Simulation summary

[r2SCAN meta-GGA] TiMoN2 [Pmmn], B in dilute solid solution: E_sol(B_N) = 1.12 eV, N-site substitutional solution enthalpy of B at solute saturation = 2.79 eV, misfit volume of substitutional boron on the nitrogen sublattice = 2.4 Å³
[r2SCAN meta-GGA] AlTi3N4 [Pm-3m], B in dilute solid solution: E_sol(B_N) = -0.38 eV, N-site substitutional solution enthalpy of B at solute saturation = 0.78 eV, misfit volume of substitutional boron on the nitrogen sublattice = 3.2 Å³
[r2SCAN meta-GGA] HfTiN2 [P4/mmm], dilute B solute: E_sol(B_N) = -0.86 eV, N-site substitutional solution enthalpy of B at solute saturation = 0.33 eV, misfit volume of substitutional boron on the nitrogen sublattice = 3.5 Å³
[r2SCAN meta-GGA] Hf11N12 [P-1], B in dilute solid solution: E_sol(B_N) = 0.34 eV, N-site substitutional solution enthalpy of B at solute saturation = 1.33 eV, misfit volume of substitutional boron on the nitrogen sublattice = 5.1 Å³
[r2SCAN meta-GGA] ZnTi3N2 [P6_3/mmc], B in dilute solid solution: E_sol(B_N) = -0.88 eV, N-site substitutional solution enthalpy of B at solute saturation = 0.53 eV, misfit volume of substitutional boron on the nitrogen sublattice = 3.2 Å³
[r2SCAN meta-GGA] delta′-NbN [P63/mmc], dilute B solute: E_sol(B_N) = -0.04 eV, N-site substitutional solution enthalpy of B at solute saturation = 1.13 eV, misfit volume of substitutional boron on the nitrogen sublattice = 2.5 Å³
[r2SCAN meta-GGA] ordered Zr0.25Ti0.75N [Cmmm], B in dilute solid solution: E_sol(B_N) = -0.50 eV, N-site substitutional solution enthalpy of B at solute saturation = 0.69 eV, misfit volume of substitutional boron on the nitrogen sublattice = 3.4 Å³